DFT results

* the second intermediate in the aqueous oxidation of the Si-Si bond of Si(OH)-Si at a corner of a ten-atom cage cut from silicon and capped with H, as on a (111) face (a cluster model of silicon) by H2O2 with NH3, 3 further explicit waters, etchant at 1 mol/L, its parts already together, multistep oxidation; at this point: with the bond broken and a new group on the center: B3LYP-D4/C-PCM Si–Si distance to the leaving group 3.415 Å
* first transition state in the aqueous oxidation of the Si-Si bond of Si(OH)-Si at a corner of a ten-atom cage cut from silicon and capped with H, as on a (111) face (a cluster model of silicon) by H2O2 with NH3, 3 further explicit waters, etchant at 1 mol/L, its parts already together, multistep oxidation; at this point: Si-O forms: B3LYP-D4/C-PCM Si–Si distance to the leaving group 2.395 Å, absolute value of the imaginary frequency 95 cm-1, forming Si–O bond distance 2.429 Å, angle of the bond being formed to the leaving-group bond 175 degrees
* third transition state (TS3) in the aqueous cleavage of the Si-Si bond of SiF3-SiH2OH, a cluster model of silicon, by HF2⁻, 3 further explicit waters, etchant at 1 mol/L, associative path; at this point: Si-Si breaks: B3LYP-D4/C-PCM Si–Si distance to the leaving group 3.777 Å, absolute value of the imaginary frequency 63 cm-1
* first transition state in the aqueous cleavage of the Si-Si bond of Si(OH)3-SiH2SiH3 (a cluster model of silicon) by water, 3 further explicit waters, in pure water, associative path; at this point: Si-O forms: B3LYP-D4/C-PCM Si–Si distance to the leaving group 2.336 Å, absolute value of the imaginary frequency 99 cm-1, forming Si–O bond distance 2.289 Å, angle of the bond being formed to the leaving-group bond 84 degrees
* the second intermediate in the aqueous cleavage of the Si-Si bond of SiH2(OH)-Si(SiH3)2GeH3 (a cluster model of SiGe) by HF2⁻, 3 further explicit waters, etchant at 1 mol/L, associative path; at this point: with the bond broken and a new group on the center: B3LYP-D4/C-PCM Si–Si distance to the leaving group 4.776 Å, Si-F bond length (entering group) 1.631 Å, ∠(new bond, bond to LG) 144 degrees
* first transition state in the aqueous cleavage of the Si-Si bond of Si(OH)3-Si(OH)3 (a cluster model of silicon) by water, 3 further explicit waters, in pure water, associative path; at this point: Si-O forms and 2 H transfers: B3LYP-D4/C-PCM Si–Si distance to the leaving group 2.349 Å, absolute value of the imaginary frequency 767 cm-1, forming Si–O bond distance 1.852 Å, angle of the bond being formed to the leaving-group bond 91 degrees
* transition state 2 for oxidative attack of aqueous H2O2 on the Si-Si bond of the Si model cluster SiH(SiH3)2-SiH3, 1 further explicit water, etchant at 1 mol/L, multistep oxidation; at this point: Si-O forms, Si-Si breaks and O-O breaks: B3LYP-D4/C-PCM Si–Si distance to the leaving group 2.392 Å, absolute value of the imaginary frequency 165 cm-1, forming Si–O bond distance 2.718 Å, angle of the bond being formed to the leaving-group bond 44 degrees
* third transition state in the aqueous cleavage of the Si-Si bond of Si(SiH3)2F-SiH3 (a cluster model of silicon) by F⁻ with NH4⁺, 3 further explicit waters, etchant at 1 mol/L, its parts already together, associative path; at this point: Si-O forms and H transfer: B3LYP-D4/C-PCM Si–Si distance to the leaving group 4.527 Å, absolute value of the imaginary frequency 326 cm-1, forming Si–O bond distance 2.116 Å, angle of the bond being formed to the leaving-group bond 37 degrees